Computed values

Crystal & Case & Theory & Remark & Result \\
\hline
hexagonal lanthana & F–Zr defect pair (FO–ZrLa), charge +1, spin 1/2, on the O site with 6 La at a mean 2.73 Å, about C1 symmetry, nucleus: O with 1 Zr at 2.14 Å and 3 La at 2.31 to 2.37 Å, 2.14 Å from the atom with the most spin & r²SCAN on HSE06 geometries & - & integrated spin magnetization in the atom's Voronoi volume 0.070 electrons \\
GaAs (gallium(III) arsenide) & Ti at an interstitial site (Ti$_{\mathrm{i}}$), charge +2, spin 1, about C3v symmetry, nucleus: Ga with 4 As at 2.38 to 2.56 Å and 1 Ti at 2.66 Å, 2.66 Å from the atom with the most spin, mean of 3 alike & PBEsol on HSE06 geometries & the isotropic part lacks core polarization & A$_{iso}$(⁶⁹Ga) 7.59 MHz; axial hyperfine coupling constant b of ⁶⁹Ga (with A∥ = a + 2b) 3.97 MHz \\
Si dangling bond with three N back-bonds plus an added H atom near the interface between Si$_3$N$_4$ and GaN(1$\bar{1}$00) & 4.5 Å into the a-Si$_3$N$_4$ from interface 1 & HSE & one site in one model & net spin magnetic moment in charge state +2 0.00 Bohr magnetons \\
Q³ α-cristobalite SiO$_2$(101) surface (4.9 SiOH nm⁻²) & band of the antisymmetric deformation of CH3 bonded to C (4 modes per cell) at the reacting site after the step O-H* + Hf(MeCp)2Me(OMe) → O-Hf(MeCp)2Me* + MeOH, simulation cell of 1.6 nm² & rev-vdW-DF2 & such values missed their lab check in r2SCAN+rVV10; the product may have lower forms & intensity-weighted band center in the harmonic approximation 1446 cm-1 \\